silver mercury indium selenide (AgHg2InSe4) (space group I-42m)
functional: HISS
calculated band gap E_g: 0.77 eV

full-Heusler MnIr2Al
functional: PBEsol
volume: 13.4 Å3/atom

Rb2TlSbO4 (space group Imm2)
functional: HSE06
calculated band gap E_g: 3.99 eV

Ba2AlAsO6 (space group Fm-3m)
functional: PBEsol
bulk elastic modulus: 166 GPa